First-principles data

Crystal & Case & Functional & Result \\
\hline
an isolated pair of neutral P and Ca atoms & lowest electronic state found & scalar-relativistic r2SCAN & highest occupied molecular orbital (HOMO) energy at r = 1 Å -1.98 eV; highest occupied molecular orbital (HOMO) energy at r = 1.1 Å -2.83 eV; highest occupied molecular orbital (HOMO) energy at r = 1.2 Å -2.91 eV; highest occupied molecular orbital (HOMO) energy at r = 1.3 Å -2.99 eV; highest occupied molecular orbital (HOMO) energy at r = 1.4 Å -3.11 eV; highest occupied molecular orbital (HOMO) energy at r = 1.5 Å -3.06 eV \\
P + Mn system (two neutral atoms in free space) & lowest-energy electronic solution found & scalar-relativistic r2SCAN & highest occupied molecular orbital (HOMO) energy at r = 1.8 Å -4.39 eV; highest occupied molecular orbital (HOMO) energy at r = 2 Å -4.43 eV \\